DFT results

With rev-vdW-DF2, we obtain for Ge2SiC [P3m1] an electronic DOS in a window of about ±0.2 eV centered on the Fermi energy of 0.421 states/eV per atom and a mean Fermi speed of 6.135 10⁵ m/s.
With PBE+SOC, we obtain for a two-dimensional (2D) nanosheet of MoO3 a harmonic mean of the directional hole effective masses of 1.178 m0.
With PET-OMAD-S (machine-learned potential), we obtain for ordered Ta0.5Nb0.5As0.5P0.5 [Cm] (under uniaxial strain of -1.5% in the [010] direction) a ΔE vs. the undeformed cell of 2.164 meV/atom and a uniaxial stress (tension positive) of -2.910 GPa.
Calculations on ordered In0.5Ga0.5Se [I222] ((001) biaxial strain, ε = -1%) with PBE yield a ΔE vs. the undeformed cell of 1.078 meV/atom and a mean biaxial stress (tension positive) of -0.604 GPa.
With PBE, we obtain for a two-dimensional (2D) nanosheet of VHfSe2Te2 (uniaxial Δa/a0 = -2%, with a the shortest lattice vector) an in-plane lateral strain of 0.675 %.
With PBE0, we obtain for SnZnCu2S3Se [P1] (under uniaxial strain of +2.4% in the [010] direction) a calculated band gap of 1.84 eV.
Calculations on Ge5Si3 [P3m1] (-2.4% uniaxial strain along [11-20]) with LDA yield a ΔE vs. the undeformed cell of 6.135 meV/atom and a uniaxial stress (tension positive) of -3.836 GPa.
Calculations on ordered TiTa0.5Nb0.5SiGe [Pmm2] ((010) plane strained biaxially by +2%, remaining dimensions unchanged) with PBE yield a mean nearest-neighbor separation of 2.631 angstrom, a shortest center-to-vertex distance in the Ti coordination polyhedron of 2.588 angstrom and a d_max from Ti to its first coordination shell of 3.100 angstrom.
Calculations on Bi4AsO4Br [C2/m] with PBE yield a lattice parameter along the a axis of 12.94 angstrom, a unit cell dimension b of 3.937 angstrom, a lattice parameter c of 8.146 angstrom, a density ρ of 8.701 g/cm3, a mean nearest-neighbor separation of 2.453 angstrom and a cell angle beta (conventional cell) of 104.1 degrees.
Calculations on PbBi2Ca [P4/mmm] (under uniaxial strain of +1% in the [100] direction) with WC yield an electronic DOS in a window of about ±0.2 eV centered on the Fermi energy of 0.582 states/eV per atom and a mean Fermi speed of 6.809 10⁵ m/s.
With LDA, we obtain for WTaCSi [R3m] an electronic DOS in a window of about ±0.2 eV centered on the Fermi energy of 0.703 states/eV per atom.
Calculations on Pt2PdNiSi4 [Pm] (+3.6% shear strain between [100] and [010]) with BLYP yield an electronic DOS in a window of about ±0.2 eV centered on the Fermi energy of 0.309 states/eV per atom, a ΔE vs. the undeformed cell of 2.952 meV/atom and a shearing stress of 1.690 GPa.